## Hf4Zr2C3N3 (space group Pmm2), neutral N vacancy (site 2 of 3), 24-atom cell
v2-sregTM results
density of states N(E) averaged over approximately EF ± 0.4 eV: 0.262 states/eV per atom

## HfRhPtZn (space group I-4m2), neutral Zn vacancy, 32-atom cell
HSE06 results
density of states N(E) averaged over approximately EF ± 0.4 eV: 0.262 states/eV per atom

## CrV3 (space group C2/m)
PBEsol results
density of states N(E) averaged over approximately EF ± 0.4 eV: 1.223 states/eV per atom
arithmetic mean of the Voigt and Reuss shear moduli: 37.91 GPa
isotropic Young's modulus in the Voigt–Reuss–Hill (VRH) scheme: 107.4 GPa
Poisson's ratio (Voigt–Reuss–Hill average): 0.417
isotropic aggregate VP: 6.241 km s⁻¹
polycrystalline shear wave velocity: 2.354 km s⁻¹

## ZrMnGa5 (space group P4/mmm), neutral Zr-on-Ga antisite (11-fold site), 28-atom cell
BEEF-vdW results
density of states N(E) averaged over approximately EF ± 0.4 eV: 0.487 states/eV per atom
spin polarization ratio near the Fermi energy: -20.16 %
total magnetic moment per cell: 6.651 Bohr magnetons
largest local spin magnetic moment μ_spin: 2.204 Bohr magnetons

## φ-AgIn2 (space group I4/mcm), substitutional Co impurity at the In site (Co_In), 1 in 16
PBEsol results
density of states N(E) averaged over approximately EF ± 0.4 eV: 0.462 states/eV per atom

## Mo6Nb (space group R-3)
r²SCAN results
density of states N(E) averaged over approximately EF ± 0.4 eV: 0.526 states/eV per atom

## GePt2 (space group P31m)
SCAN+rVV10 results
density of states N(E) averaged over approximately EF ± 0.4 eV: 0.211 states/eV per atom

## Ba2GaMg2 (space group P-1), substitutional Al impurity at the Ga site (Al_Ga), 1 in 6
optB88-vdW results
density of states N(E) averaged over approximately EF ± 0.4 eV: 0.677 states/eV per atom

## TaNbWCo9 (space group C2), Ti substituting for Nb, 1 in 4
HSE03 results
density of states N(E) averaged over approximately EF ± 0.4 eV: 0.502 states/eV per atom

## BiMgO6Rh2 (space group R3), neutral Rh antisite on the Bi site (Rh_Bi), 40-atom cell
SCAN results
remark: doubtful: the average over energy may be far from the value at the Fermi level itself, and can even change the other way
density of states N(E) averaged over approximately EF ± 0.4 eV: 0.294 states/eV per atom

## BPt2 (space group P63/mmc), substitutional Ta impurity at the Pt site (Ta_Pt), 1 in 16
HSE06 results
density of states N(E) averaged over approximately EF ± 0.4 eV: 0.354 states/eV per atom

## GeNiP3 (space group Cc)
HSE06 results
density of states N(E) averaged over approximately EF ± 0.4 eV: 0.255 states/eV per atom